| Crystal | Symmetry | Method | Mean spins with what they induce (Gd) [μB] |
|---|---|---|---|
| KBaGdWO6 | #216 | r2SCAN meta-GGA | 7 |